[HSE06 hybrid DFT] Mn2ZrSe4 (No. 2): largest single-site spin moment (m_max) = 4.479 Bohr magnetons
[PET-OMat-S (machine-learned potential)] MgNi2As(010) surface (No. 63), 14.4 Å thick film: surface energy γ = 1.15 J m⁻²